We ran rev-vdW-DF2 on solid Fe(C5Me5)2 (molecular crystal, space group Cmce, 2 formula units per primitive cell) (remark: this method missed its lab check on differences between like compounds; melting and decomposition are ignored; this method overstates metal-organics' vapor pressures, on average over tenfold; this functional's sublimation energies depend on the pseudopotentials) and found that its log10 VP (Pa, 25 °C) is -4.1, its log10 VP (Pa, 125 °C) is 0.8, its log10 VP (Pa, 175 °C) is 2.4, its log10 VP (Pa, 225 °C) is 3.6 and its equilibrium sublimation temperature at p = 1 Torr is 440 K.
When solid Al(thf)Br3 (molecular crystal, space group P21, an ordered model of a disordered crystal) is calculated with r2SCAN+rVV10//rev-vdW-DF2 (remark: the same calculation in rev-vdW-DF2 missed its lab check on differences between like compounds; melting and decomposition are ignored), the log10 VP (Pa, 25 °C) is -2.5, the log10 VP (Pa, 75 °C) is 0.0, the log10 VP (Pa, 125 °C) is 1.9, the log10 VP (Pa, 175 °C) is 3.4 and the equilibrium sublimation temperature at p = 1 Torr is 404 K.